First-principles data

| formula | symmetry | case | functional | remark | result |
|---|---|---|---|---|---|
| Si vacancy near the relaxed Si0.5Ge0.5(001)/SiO2 interface | - | 1.8 Å into the Si0.5Ge0.5 from interface 2, at a site bonded to 1 Ge + 1 O + 2 Si, Fermi level at the VBM of Si0.5Ge0.5, against Si | r²SCAN | one site in one model; not checked against measurements | E_form(q = -2) 3.10 eV |
| gas-phase abstraction SiH(N(CH3)2)3 + O → SiH(N(CH2)(CH3))(N(CH3)2)2 + OH | - | - | ωB97X-D3(BJ) | - | ΔS_rxn at 298 K and 1 bar 35.5 J/(mol K); reaction zero-point energy change ΔE_ZPE -13.4 kJ mol⁻¹ |
| AlSb (space group F-43m) doped with 2.7×10²⁰ cm⁻³ O occupying 1.56% of the Sb sublattice | - | supercell with periodic neutral dopants, lattice constants from r2SCAN+rVV10 for the undoped host, 3m site, no spin-orbit | LAK on r2SCAN geometries | not checked against measurements | computed average energy of the next-to-lowest majority-spin dopant-induced band in the gap, from the valence band edge 1.45 eV; computed second-lowest majority-spin in-gap impurity band bottom above the VBM 1.22 eV; computed E_max of the second-lowest majority-spin gap-state band above the VB edge 1.61 eV; occupation of the second-lowest majority-spin in-gap impurity band 0.0 %; O site projection of the second-lowest spin-majority in-gap defect band 4 %; percentage of the second-lowest-energy majority-spin dopant-induced gap band residing on atoms next to oxygen 27 % |
| interstitial O near the interface of amorphous HfO2 on amorphous In2O3 | - | 6.9 Å into the amorphous In2O3 from interface 1, bonded to 2 O at charge +2, bonded to 4 In at charge -2 | HISS | one site in one model; a metastable level in HSE06; its depth differs with its charge; the same calculation in HSE06 missed its lab check | defect level (+2/+1) above E_V of a-In2O3 1.94 eV; defect level (+1/0) above E_V of a-In2O3 1.57 eV; defect level (-1/-2) above E_V of a-In2O3 1.60 eV |
| 4H-SiC | P63mc | Be on Si's site next to Cl on C's site, on the hexagonal site of C and the quasi-cubic site of Si, net spin 1 μB at charge 0 and 0 μB at charge -1 | HSE | depends on the cell's size; such energies were too low in their lab check | Franck-Condon photoionization energy for electron release from charge -1 0.83 eV; vertical emission energy for radiative hole capture at charge state -1 2.31 eV |
| am-HfO2 with a surface OH concentration of 6.7 per nm² | - | C atom (in C4H10AlO; bonded to 3 H and C; one of 2 alike) of the adsorbed product of the step O-H* + AlMe2(OiPr) → O-AlMe(OiPr)* + CH4, coverage = 0.84/nm2 | r2SCAN ΔSCF on r2SCAN+rVV10 geometries | its lab check passed, but had no case like this; one small patch, and a learned potential made the glass; the product may have lower forms | C 1s BE (vs. E_vac of the adsorbate-free surface, one-point calibration to experiment) 289.68 eV |
| zinc substituting for silicon near the interface of amorphous SiO2 on amorphous InGaZnO4, model 2 | - | layer: amorphous SiO2, distance from interface 2: 5.7 Å, bonded atoms: 4 O | r²SCAN | one site in one model; involves a charge at which the stack's own anions bond to each other; not converged with the cell's size; the same calculation in HSE06 missed its lab check | defect level (0/-1) above E_V of a-InGaZnO4 0.64 eV |
| WCl5* → WCl4* + Cl* step on Si-terminated t-WSi2(112) at a CH3 precoverage of 4.8 nm⁻² | - | slab cell with a surface area of 1.24 nm² | harmonic transition-state theory on RPBE//rev-vdW-DF2 | an adsorbed state may be short-lived; the surface itself rearranges; the layer rearranges into a higher form than its reference, and a lower one may exist; getting through the layer probably has a higher barrier; may be too fast, as any rise to the separated fragments isn't counted; the reactant is unbound in this method, so this means little | 200 °C forward rate constant, log10(k/s⁻¹) -12.9; 300 °C forward rate constant, log10(k/s⁻¹) -8.6; 400 °C forward rate constant, log10(k/s⁻¹) -5.5 |
| ordered inverse spinel Zn2SnO4 | P4122 | Ba_Zn defect, Wyckoff position 4c, coordinated by 4 O at an average distance of 1.99 Å, most favourable growth conditions, Δμ_Ba = -5.59 eV and Δμ_Zn = -2.18 eV relative to the elemental phases | r2SCAN with HSE06 band edges + a polaron self-interaction correction | not converged with the cell's size; not checked against measurements | energy of formation for net charge +1 with the electron chemical potential at the VBM 1.42 eV |
| α-AlF3(11-20) surface | - | ligand transfer F* + HI → I* + HF, which hands I to a top Al atom (originally bonded to 5 F), 1.39 nm² slab cell | HSE06-D3(BJ)//r2SCAN+rVV10 | r2SCAN+rVV10 missed its lab check on barriers | ΔE‡ relative to the adsorbed state 0.47 eV; apparent activation barrier relative to the separated reactants -0.16 eV; E_TS − E_products(ads) 0.58 eV |
| monoclinic Ga2O3 | - | Mg_Ga-Fe_Ga associate, charge +1, spin 3/2, on the Ga site with 6 O at a mean 2.00 Å and the Ga site with 6 O at a mean 2.00 Å, about C1 symmetry, nucleus: Mg with 6 O at 1.97 to 2.20 Å, part of the defect, 3.08 Å from the atom with the most spin | PBEsol on HSE06 geometries | the ground state is unsure; the sign means little, as η is near 1 | ²⁵Mg nuclear quadrupole coupling constant 7.68 MHz |
| the gas-phase abstraction MoH2(EtCp)2 + OH → MoH2(cyclo[C(CH2CH2)CHCHCHCH])(EtCp) + H2O | - | - | ωB97M-V//ωB97X-D3(BJ) | this method missed its lab check on activation energies | 298 K activation enthalpy for the doublet channel measured from the separated-reactant asymptote 4.9 kJ mol⁻¹ |
| threefold-coordinated N with a dangling bond (bonded to three Ga) near the Al2SiO5/GaN(0001) interface | - | 1.0 Å into the GaN from interface 2, the N face, (000-1), of GaN against Al2SiO5, total charge 0, reaction: N-H → bare N + H on a nearby anion | HSE06 + transition-state theory with a kT/h prefactor | one path at one site in one model; not checked against measurements | log10(k_forward [s⁻¹]), ZPE included, at 125 °C -10.1; log10(k_forward [s⁻¹]), ZPE included, at 400 °C -0.4 |
| the reaction Mo(C6H6)2* → Mo(C6H6)* + C6H6* on Si-terminated tetragonal MoSi2(112) precovered with 4.8 H per nm² | - | 1.65 nm² cell | harmonic transition-state theory on r2SCAN+rVV10//rev-vdW-DF2 | the same calculation in rev-vdW-DF2 missed its lab check on clean surfaces' barriers; the path may rise further; only an estimate, as no saddle converged; may be too fast, as any rise to the separated fragments isn't counted | 200 °C forward rate constant, log10(k/s⁻¹) -8.3; 300 °C forward rate constant, log10(k/s⁻¹) -4.7; 400 °C forward rate constant, log10(k/s⁻¹) -2.1; log10 of the reactive sticking coefficient at 300 °C, neglecting site blocking by the layer -11.3 |
| a single Cr adatom at an A step (with a square microfacet) of Pt(111) | - | - | transition-state theory on r2SCAN+rVV10 with PBEsol's prefactor | this method missed its lab check on barriers; the slab's magnetism may be an artefact; only a scale, as the barrier is under 3 kT | terrace diffusion hop rate per path at 400 °C 2.1e+11 s⁻¹ |
| Ta | Im-3m | He_i diffusion | r²SCAN | not checked against measurements | activation barrier for 3D migration neglecting zero-point vibrational energy 0.10 eV; 3D migration energy barrier E_m with zero-point correction 0.09 eV |
| individual Mg atom on the (211) surface of W | - | - | r2SCAN+rVV10 | this method missed its lab check on barriers; the program warned about an electronic state; the slab's magnetism may be an artefact | hopping diffusion barrier E_hop along the lowest-barrier direction 0.243 eV; hopping diffusion barrier E_hop along the next-easiest direction after the easiest 1.143 eV |
| α-cristobalite SiO2(101) surface with 4.9 single silanol groups per nm² | - | band of the Si-O stretch of OH bonded to Al and Si (one mode per cell) at the reacting site after the step Al-O-H* + HfCl4 → Al-O-HfCl3* + HCl (earlier: AlMe3 monomer binds at O-H and loses Me as CH4, then H2O replaces the grafted group's Me with OH, releasing CH4 (twice)), 1.6 nm² per periodic cell | rev-vdW-DF2 | the product may have lower forms | mean bond length ⟨r⟩ of the stretching bonds 1.689 angstrom |
| aqueous [Ce(C6H8N3O2)(H2O)7]²⁺ | - | tricapped trigonal prismatic, doublet, ligand bound by 1 amine N and 1 carboxyl O, protonated at ring N; ligand, in any protonation state: L-histidinate | B3LYP-D4/C-PCM with no outer waters | - | internuclear distance between the most positively charged H and the O bonded to it 0.970 angstrom; ZPVE 833.4 kJ mol⁻¹; Ce coordination number 9 |
| AlSb (F-43m) with Si on 6.25% of the Sb sites (1.1×10²¹ cm⁻³) | - | periodic array of neutral dopants, at the undoped r2SCAN+rVV10 lattice, no spin-orbit coupling | TASK on r2SCAN geometries | not checked against measurements | cell volume times rms matrix element of the dopant potential between valence states separated by 0.72 Å⁻¹ and lying 0.22 eV from the band edge 38 eV Å³ |
| Ru(CO)5* on Al/Ru-terminated RuAl(110) | - | - | r2SCAN+rVV10//rev-vdW-DF2 | the same calculation in rev-vdW-DF2 missed its lab check; a pose with a barely broken bond is lower; some starts fell apart, so it may be short-lived; the slab's lower magnetic state isn't used | adsorption energy (negative values indicate binding) -4.86 eV; formation energy taking Ru(s), CH4(g), H2O(g) and H2(g) as the reference states 6.86 eV |
| diffusion of the interstitial H along the coincidence interface of RuAl(110) with Ta-terminated WC-type TaN(0001) | - | 6:10 coincidence cell, rotation angle 24.7°, TaN strained by 1.6% and -0.5% | RPBE | the same calculation in r2SCAN missed its lab check; an idealized interface | migration barrier along [001] 0.54 eV; migration barrier along [1-10] 0.54 eV; excess migration barrier over bulk for the easiest direction 0.35 eV; migration barrier in the easiest direction minus the bulk's, plus the segregation energy -0.07 eV |
| amorphous In-Ga-O with In:Ga = 2:1 | - | O atom (bonded to 4 In; 3.78 Å from the defect) at interstitial H (charge -1; as a hydroxyl; nearest metals In at 2.5 Å, Ga at 2.7 Å, In at 2.8 Å, In at 2.8 Å and Ga at 2.9 Å) | LAK on r2SCAN geometries | such values missed their lab check; a learned potential made the glass; it may ionize in a larger cell; metals trap two of the electrons, and in HSE06 such forms are almost never as stable as charge +1; includes a lasting rearrangement of the glass | ¹⁷O quadrupole coupling C_Q (eQV_zz/h) -2.29 MHz |
| β-Si3N4 | - | C_N-B_Si associate, N site with 3 Si ligands, mean bond length 1.73 Å, net spin moment 0 μB when the charge is +2 and 1 μB when it is +1 | HSE06 + one-dimensional multiphonon theory | depends on where the coupling is taken; such values missed their lab check badly, and real capture can be far faster | σ_p (direct multiphonon, 300 K, q = +1) 1.6e-24 cm²; σ_p (direct multiphonon, 450 K, q = +1) 1.9e-22 cm²; hole capture coefficient C_p at 300 K by direct multiphonon capture, initial charge state +1 1.9e-17 cm³/s |
| gaseous MoSCl4 | - | name: tetrachlorosulfidomolybdenum | binary-encounter-Bethe (BEB) theory on G0W0 levels//ωB97X-D3(BJ) | not checked against measurements | peak electron-impact TICS 22.3 Å²; electron ionization (EI) cross-section peak energy 68 eV |
| substitutional Ta on the Al site at the Σ3 (111)[1-10] symmetric tilt grain boundary of CsCl-type NiAl | - | A = 0.57 nm² per solute | RPBE | not checked against measurements; the fracture surfaces are metastable | solute-induced change in the work of separation per solute atom in the Rice-Wang model, solute staying where cleavage leaves it (negative = embrittling) 1.19 eV |
| porous organosilicate glass (SiCOH) with two methyl groups to three Si (modelled as Si27C18O45H54) | - | reaction Si-O + H2S → Si-SH + H-O of one molecule with one Si-O bond, at one 1.63 Å bond picked as typical, with the attacked Si bonded to 3 O and 1 C, and the leaving O to 2 Si at an angle of 143° to the bond | r2SCAN+rVV10 | the glass is a bond-switching model | ZPVE contribution to the reactant-complex energy (w.r.t. the infinitely separated molecule and glass) 0.04 eV; ZPVE contribution to the reaction energy ΔE_r (w.r.t. the gas-phase reactant and guest-free glass) 0.13 eV |
| HfN | Fm-3m | Sc_Hf defect | r²SCAN | not checked against measurements | defect formation energy of dissolved Sc, chemical potentials fixed by bulk Sc and bulk Hf -1.08 eV |
| CH3 adsorbed on Si-terminated CoSi2(111) precovered with 5.4 Co per nm² | - | slab cell with a surface area of 1.12 nm² | rev-vdW-DF2 | the program warned about an electronic state | net Bader charge of the adsorbate -0.56 e; change in work function due to adsorption -0.23 eV; highest harmonic wavenumber of the adsorbate 3036 cm^-1 |
| an O vacancy with added Cl near the interface of amorphous HfO2 on amorphous SiO2 | - | 2.7 Å into the amorphous HfO2 from interface 1 | TASK | one site in one model; a metastable level in HSE06; the glass itself may hold the carrier; the same calculation in HSE06 missed its lab check | defect level (-1/-2) above E_V of a-HfO2 4.37 eV; defect level (-2/-3) above E_V of a-HfO2 4.66 eV |
| IrAl | Pm-3m | Br at a vacancy trap on the Ir sublattice, Br coordinated by 8 Al and 5 Ir, vacancy formation energy included, Br referenced to Br2 gas and removed Ir to elemental Ir | r2SCAN+rVV10 on rescaled r2SCAN geometries | not checked against measurements; the real crystal is probably full of vacancies, unlike this ideal one | energy of solution ΔE_sol (ZPE not included) 6.22 eV; energy of solution corrected for zero-point vibrations using r2SCAN frequencies 6.24 eV |
| silylation Ta((CH3)3CN)(N(CH3)2)3 + Si2H6 → Ta((CH3)3CN)(N(CH3)2)2(SiH3) + SiH3N(CH3)2 in the gas phase | - | - | ωB97M-V//ωB97X-D3(BJ) | not checked against measurements | reaction free energy ΔG at 100 °C and 1 bar 13.9 kJ mol⁻¹; reaction free energy ΔG at 200 °C and 1 bar 10.6 kJ mol⁻¹; reaction free energy ΔG at 300 °C and 1 bar 7.4 kJ mol⁻¹; reaction free energy ΔG at 400 °C and 1 bar 4.3 kJ mol⁻¹ |